Within DFT-r2SCAN, hexagonal V2GaC in P63/mmc, #194 is found to have a mean linear thermal expansion (1000 K) of 9.2 ppm/K and a mean linear thermal expansion (1300 K) of 9.4 ppm/K. trigonal Ba3Ta2VO9 in P-3m1, #164 was studied in r2SCAN+U, where its vibrational free energy (50 K) equals 57 meV/atom, its vibrational free energy (100 K) equals 55 meV/atom, its vibrational free energy (200 K) equals 44 meV/atom, its vibrational free energy (298 K) equals 24 meV/atom, its vibrational free energy (600 K) equals -74 meV/atom and its vibrational free energy (1000 K) equals -260 meV/atom.